Calculated properties

formula & system & theory & remark & result \\
\hline
reaction Ru(dmbd)(CO)3* → Ru(CO)3* + dmbd* on Ru(0001) & dmbd: 2,3-dimethylbutadiene & harmonic transition-state theory on rev-vdW-DF2 & this method missed its lab check on barriers; a ligand is bound by another atom than usual; the path may rise further; only an estimate, as no saddle converged & log10 of the forward rate constant in s⁻¹ (200 °C) 0.3; log10 of the forward rate constant in s⁻¹ (300 °C) 2.7; log10 of the forward rate constant in s⁻¹ (400 °C) 4.3 \\
the reaction MoBr4* → MoBr3* + Br* on Mo(110) precovered with 5.3 I per nm² & 1.12 nm² cell & harmonic transition-state theory on RPBE//rev-vdW-DF2 & the layer rearranges into a higher form than its reference, and a lower one may exist; the barrier may be too high, as the path starts above the reactants' lowest state; the barrier may be too low, as DFT didn't follow the whole path & log10 of the forward rate constant in s⁻¹ (200 °C) 0.1; log10 of the forward rate constant in s⁻¹ (300 °C) 2.3; log10 of the forward rate constant in s⁻¹ (400 °C) 3.8; log10 of the backward rate constant in s⁻¹ (300 °C, per site at unit coverages) -4.5 \\